Simulation summary

At the r2SCAN+rVV10 level, the etch step *Al + *OH + HF(g) → *Al-F + H2O(g) (HF turning OH into H2O) on hydroxylated α-Al2O3(0001), with 5.1 terminal OH and 5.1 bridging OH per nm² (1.37 nm² surface cell) shows a QTAIM charge of the reacting Al atom in the transition state of 2.59 e, a QTAIM charge of the reacting O atom in the transition state of -1.36 e, a QTAIM charge of the reacting F atom in the transition state of -0.80 e and a QTAIM charge of the reacting H atom in the transition state of 0.68 e. According to r2SCAN+rVV10, the reaction O-AlMe(OiPr)* + H → O-Al(OiPr)* + CH4 (ligand's removal by a hydrogen atom; following O-H* + AlMe2(OiPr) → O-AlMe(OiPr)* + CH4; the grafted Al is bonded to one O and one OH of the surface) on α-cristobalite SiO2(101) with single silanols (one OH per surface Si) at 4.9 per nm² (1.63 nm² surface cell) has a Bader net atomic charge on the reacting Al atom, transition state of 2.37 e, a Bader net atomic charge on the reacting C atom, transition state of -0.59 e and a Bader net atomic charge on the reacting H atom, transition state of -0.14 e.